First-principles data

| compound | space group | case | method | remark | result |
|---|---|---|---|---|---|
| m-ZrO$_{2}$ | - | pair made of a sulfur-on-oxygen substitution and an oxygen monovacancy, in the lowest form on its migration path | PBEsol | a rival form or path lies close; not checked against measurements | relaxation volume for q = +2, E$_{F}$ at the VBM 7.9 Å3; relaxation volume (charge state +2, electron reservoir at the CBM) 9.8 Å3 |
| 2H-AlN | - | zinc interstitial, in the lowest form on its migration path | HSE06 | a rival form or path lies close; not checked against measurements | relaxation volume for q = +2, E$_{F}$ at the VBM 11.7 Å3; relaxation volume (charge state +2, electron reservoir at the CBM) 25.7 Å3 |
| c-BAs | - | phosphorus interstitial, in the lowest form on its migration path | r2SCAN | not checked against measurements | relaxation volume for q = -1, E$_{F}$ at the VBM 22.5 Å3; relaxation volume (charge state -1, electron reservoir at the CBM) 23.6 Å3 |
| WSi$_{2}$ | I4/mmm, No. 139 | copper-on-tungsten substitution | r2SCAN | - | relaxation volume in a 225-site supercell 0.3 Å3; nearest defect atom–Si distance 2.62 Å; Bader charge of the Cu defect atom 0.07 e |
| β-Si$_{3}$N$_{4}$ | - | native silicon interstitial, in its lowest form at each charge | HSE06 | not checked against measurements | relaxation volume for q = +2, E$_{F}$ at the VBM 4.2 Å3; relaxation volume (charge state +2, electron reservoir at the CBM) 8.6 Å3; change in formation energy per unit tensile biaxial strain in the (001) plane for charge state +2 with the Fermi level at the valence band maximum -204 meV/%; rate of change of the formation energy with uniaxial-stress tensile strain along [100], q = +2, Fermi energy at the valence band edge, lowest value over orientations -71 meV/%; maximum strain derivative of the defect formation energy over orientations, uniaxial tension along [100], charge state +2, Fermi level at the VBM -46 meV/% |
| monoclinic HfO2 | P21/c | W on Hf's site next to interstitial H, in its lowest form at each charge | DD-r²SCAN | not checked against measurements | relaxation volume for q = +1, E$_{F}$ at the VBM -1.9 Å3; relaxation volume (charge state +1, electron reservoir at the CBM) -0.7 Å3 |
| Au | Fm-3m | Mo on Au's site | r2SCAN | - | relaxation volume in a 216-site supercell 0.0 Å3; nearest defect atom–Au distance 2.90 Å; Bader charge of the Mo defect atom 1.07 e; Mo defect site moment along the supercell's total magnetic moment 2.49 μB |
| diamond cubic Si | Fd-3m, No. 227 | pair made of a carbon interstitial and a nitrogen interstitial, in its lowest form at each charge | DD-r²SCAN | - | relaxation volume in charge state 0 16.7 Å3; minimum dE_f/dε over defect orientations for biaxial tensile strain in the (001) plane, charge state 0 -224 meV/%; largest (most positive or least negative) strain derivative of the formation energy among defect orientations, (001) biaxial tension, q = 0 55 meV/%; strain derivative of the defect formation energy for uniaxial stress along [110] (tensile strain positive), charge state 0, minimum over defect orientations -173 meV/%; highest slope of formation energy vs. tensile strain among defect orientations, uniaxial stress along [110], charge 0 41 meV/% |
| C54 TiSi$_{2}$ | Fddd, No. 70 | germanium-on-titanium substitution | RPBE | not checked against measurements | trace of the relaxation volume tensor 6.6 Å3; biaxial strain coefficient of the formation energy, (001) plane, tensile strain positive -16 meV/%; dE_f/dε (uniaxial stress ∥ [100], tensile ε > 0) 21 meV/% |
| zinc-blende SiGe | - | vanadium interstitial, an ordered alloy, in the lowest form on its migration path | r2SCAN | not checked against measurements | relaxation volume for q = +2, E$_{F}$ at the VBM 10.4 Å3; relaxation volume (charge state +2, electron reservoir at the CBM) 4.8 Å3 |
| NiAl | Pm-3m, No. 221 | magnesium-on-nickel substitution | r2SCAN | - | relaxation volume in a 216-site supercell 9.4 Å3; nearest defect atom–Al distance 2.61 Å; Bader charge of the Mg defect atom 1.56 e |
| CuAl$_{2}$ | I4/mcm, No. 140 | tin-on-aluminum substitution | r2SCAN | - | relaxation volume in a 192-site supercell 9.3 Å3; nearest defect atom–Cu distance 2.65 Å; Δr(Sn), displacement of the defect atom from the site centre 0.12 Å; Bader charge of the Sn defect atom -0.35 e |
| Al$_{6}$Re | Cmcm, No. 63 | rhenium antisite on the aluminum site, site of multiplicity 8 and symmetry 2.. | r2SCAN | - | relaxation volume in a 112-site supercell -1.2 Å3 |
| fluorite-type CoSi$_{2}$ | - | carbon-on-silicon substitution | r2SCAN | not checked against measurements | trace of the relaxation volume tensor -6.5 Å3; biaxial strain coefficient of the formation energy, (001) plane, tensile strain positive 64 meV/%; dE_f/dε (uniaxial stress ∥ [100], tensile ε > 0) 20 meV/% |
| Al | Fm-3m, No. 225 | substitutional phosphorus atom | RPBE | the same calculation in PBEsol missed its lab check | trace of the relaxation volume tensor -2.3 Å3; biaxial strain coefficient of the formation energy, (111) plane, tensile strain positive 12 meV/%; dE_f/dε (uniaxial stress ∥ [100], tensile ε > 0) 3 meV/% |
| SiC | P6$_{3}$mc, No. 186 | one Hf atom replacing one Si atom at the (3,1)-type single Shockley SF on (0001), 4H polytype, Zhdanov numbers counted towards the Si face, charge 0 | r²SCAN (VASP) | - | V$_{rel}$ (far from the fault) 10.1 Å3 |